First-principles data

| Crystal | Method | Shortest adsorbate-to-substrate C–Ni bond distance [Å] | Shortest adsorbate-to-substrate N–Ni bond distance [Å] | Length of the C–H bond in the adsorbed state [Å] | Adsorbate C–C bond length [Å] | Length of the C–N bond in the adsorbed state [Å] |
|---|---|---|---|---|---|---|
| CH3CN on the (111) surface of nickel | rev-vdW-DF2 | 2.02 | 1.87 | 1.10 | 1.51 | 1.32 |